Formula, Functional, Remark, Result
ThO₂(111) [Fm-3m] on top of Si₃N₄(0001) [P6₃/m], r²SCAN+rVV10, -, ideal work of separation (W_sep) 2.77 J m-2; shortest distance across the interface 1.68 Å; interface dipole -2.05 eV
PtSi(011) [Pnma] on top of GeTe(11-20) [R3m], r²SCAN+rVV10, this method failed a lab check: work of separation, ideal work of separation (W_sep) 1.12 J m-2
TaN-ended Ta₂N(−12−11) covered by W(110), r²SCAN+rVV10, -, separation work 4.82 J m-2; work of adhesion (limited to the metal's work of cohesion) 4.82 J m-2; contact angle θ 76.5 deg; interface distance d_int 2.28 Å
CaMg₂Sb₂(10-11) [P-3m1] on top of CaAgAs(10-10) [P-62m], r²SCAN+rVV10, -, ideal work of separation (W_sep) 1.04 J m-2; shortest distance across the interface 2.54 Å; interface dipole -0.822 eV
Cu₂CdGeSe₄(103) [I-42m] on top of CuInSe₂(103) [I-42d], r²SCAN+rVV10, -, ideal work of separation (W_sep) 1.25 J m-2; shortest distance across the interface 2.38 Å; interface dipole -0.358 eV
Pnnm PtO2(010) on Fd-3m Si(110), r²SCAN+rVV10, -, ideal work of separation (W_sep) 4.76 J m-2; shortest distance across the interface 1.63 Å; interface dipole 2.73 eV
MgAl₂O₄(001) covered by Pd(111), r²SCAN+rVV10, this method failed a lab check: a work of adhesion's change between two substrates, separation work 0.950 J m-2; work of adhesion (limited to the metal's work of cohesion) 0.953 J m-2; contact angle θ 120 deg
HfSe₂(0001) [P-3m1] on top of CaF₂(111) [Fm-3m], r²SCAN+rVV10, -, ideal work of separation (W_sep) 0.296 J m-2; shortest distance across the interface 3.38 Å; interface dipole -0.368 eV
HfTe₂(0001) [P-3m1] on top of AuSn(10-10) [P6₃/mmc], r²SCAN+rVV10, -, ideal work of separation (W_sep) 0.418 J m-2; shortest distance across the interface 3.01 Å; contact potential difference Φ(HfTe₂) − Φ(AuSn) 0.448 eV
Pd(100) [Fm-3m] on top of Sb₂Se₃(100) [Pnma], r²SCAN+rVV10, this method failed a lab check: work of separation, ideal work of separation (W_sep) 2.28 J m-2
F-43m ZnTe(100) on Fm-3m MnO(100), r²SCAN+rVV10, -, ideal work of separation (W_sep) 0.789 J m-2; shortest distance across the interface 2.01 Å; interface dipole 1.09 eV
TaMoN(001) [P4/nmm] on top of TaN(100) [Fm-3m], r²SCAN+rVV10, -, ideal work of separation (W_sep) 3.64 J m-2; shortest distance across the interface 2.24 Å; contact potential difference Φ(TaMoN) − Φ(TaN) -0.360 eV
"ZnS(110) [F-43m] on top of AlGa₃N₄(010) [Cm] [wurtzite (11-20)], fit 2", r²SCAN+rVV10, -, ideal work of separation (W_sep) 0.695 J m-2; shortest distance across the interface 1.98 Å; interface dipole 0.865 eV
Fd-3m Si(111) on R-3c Al6Ge5(11-20), r²SCAN+rVV10, -, ideal work of separation (W_sep) 2.40 J m-2; shortest distance across the interface 2.37 Å; interface dipole 0.427 eV
P21/c MoO2(010) on R-3 Te4O9(0001), r²SCAN+rVV10, this method failed a lab check: work of separation, ideal work of separation (W_sep) 0.315 J m-2
P-3m1 PtSe2(0001) on Fd-3m TiW(100) [bcc (100)], r²SCAN+rVV10, -, ideal work of separation (W_sep) 2.76 J m-2; shortest distance across the interface 2.44 Å; contact potential difference Φ(PtSe₂) − Φ(TiW) 1.11 eV